Computed values

formula	space group	functional	formation energy [eV per atom]
CaHfSb	P4/nmm	PET-OMat-S (machine-learned potential)	-0.66
VIr2Ni2	C2/m	r²SCAN	-0.26
LiAgB2S4	I-4	MACE-MPA-0 (machine-learned potential)	-0.53
CaRu2O6	P-31m	SevenNet-l3i5 (machine-learned potential)	-1.42